Calculated properties

amorphous Si-O-N (N/(N+O) = 0.33) by a learned potential => density ρ 2.571 g cm⁻³, atomic density 77.29 atoms/nm³, average cation coordination 3.997
amorphous Hf0.4La0.25Ti0.25Al0.1Ox by r²SCAN (remark: a learned potential made the glass) => static k value 20.6
amorphous P–Te–Se (5 at.% P, 66 at.% Te and 29 at.% Se) by r²SCAN+rVV10 (remark: a learned potential made the glass) => density ρ 5.249 g cm⁻³, Young's modulus 15.8 GPa, average number of nearest neighbors per atom 2.22, mean bond length 2.666 Å, formation energy per atom 0.106 eV/atom
amorphous Ge–As–Sb–Se (21 at.% Ge, 28 at.% As, 21 at.% Sb and 30 at.% Se) by r²SCAN with HSE06's shift (remark: a learned potential made the glass; this method failed a lab check: Tauc gap, between like materials) => theoretical E_Tauc 0.651 eV
amorphous La0.36Bi0.3Ti0.23Si0.11Ox by r²SCAN+rVV10 (remark: a learned potential made the glass) => density ρ 6.300 g cm⁻³, Young's modulus 75.8 GPa, average cation CN 5.79, mean bond length 2.263 Å, formation energy per atom -2.91 eV/atom
amorphous Si0.55Mg0.19Zr0.15Al0.11Ox by r²SCAN+rVV10 (remark: a learned potential made the glass) => density ρ 3.051 g cm⁻³, Young's modulus 88.2 GPa, average cation CN 4.45, mean bond length 1.818 Å, formation energy per atom -3.09 eV/atom
amorphous In38Zn34Ga28 oxide by r²SCAN with HSE06's shift (remark: a learned potential made the glass) => real part of the refractive index at 633 nm 2.059
amorphous Ge–As–S (18 at.% Ge, 27 at.% As and 55 at.% S) by a learned potential => density ρ 2.951 g cm⁻³, atomic density 34.89 atoms/nm³, average number of nearest neighbors per atom 2.633
amorphous Hf-Si-O-N (cation ratio Hf:Si = 64:36, N/(N+O) = 0.44) by r²SCAN with HSE06's shift (remark: a learned potential made the glass) => theoretical E_Tauc 3.78 eV, real part of the refractive index at 633 nm 2.206
amorphous Ge–Si–Sb–Te–S (24 at.% Ge, 6 at.% Si, 22 at.% Sb, 34.6 at.% Te and 13.4 at.% S) by r²SCAN+D3 (remark: a learned potential made the glass) => formation energy per atom -0.0444 eV/atom
amorphous Ge–Te–Se (24 at.% Ge, 21 at.% Te and 55 at.% Se) by r²SCAN+rVV10 (remark: a learned potential made the glass) => density ρ 4.544 g cm⁻³, Young's modulus 15.7 GPa, average number of nearest neighbors per atom 2.49, mean bond length 2.452 Å, formation energy per atom -0.116 eV/atom
amorphous Ge–Sb–Se (30 at.% Ge, 16 at.% Sb and 54 at.% Se) by r²SCAN (remark: a learned potential made the glass) => static k value 19.3